Computed values

Task: estimate the r²SCAN+rVV10 result for an unsupported 6-cation-layer Hf0.5Zr0.5O2 (100) slab cleaved from the antipolar Pbca phase (-1.5% equibiaxial strain, adsorbate-free, plane-by-plane Hf/Zr alternation, hkl relative to a 10.0 × 5.2 × 5.1 Å cell) (remark: not checked against measurements).
Answer: modulus of the in-plane polar displacement u_IP (cations relative to anions, slab centre) 0.050 Å and mid-film cation–anion polar displacement (out-of-plane magnitude) 0.002 Å